With DFT-r2SCAN, we obtain for hexagonal Pt2YZn3 in P6/mmm, #191 a zz component of the Pt electric-field-gradient tensor in its principal axis system of 5.09 ×10²¹ V/m² and a (Vxx − Vyy)/Vzz at the Pt site of 0.00.
Calculations on cubic AgCd2Ce in Fm-3m, #225 with DFT-r2SCAN yield a partial DOS of Ce 5d states at EF per eV and Ce atom of 0.98, a partial DOS of Ce 4f states at EF per eV and Ce atom of 0.22, a partial DOS of Ag 4d states at EF per eV and Ag atom of 0.055 and a partial DOS of Cd 4d states at EF per eV and Cd atom of 0.008.
With r2SCAN with HSE06 band edges, we obtain for a sulfur-on-oxygen substitution (S_O) in aragonite-type CO3Sr (direct coordinates 0.1 0.25 0.59, Wyckoff symbol 4c) (remark: further charges may be stable) an emission linewidth at 300 K for electron capture by the +1 charge state of 0.69 eV.
Calculations on monoclinic Cr2MnTe6 in C2/m, #12 with r2SCAN + SOC yield a m_orb(Mn) for M ∥ [0.44 0 1] of 0.058 Bohr magnetons, a m_orb(Cr) for M ∥ [0.44 0 1] of 0.014 Bohr magnetons and a m_orb(Cr) for M ∥ b of 0.010 Bohr magnetons.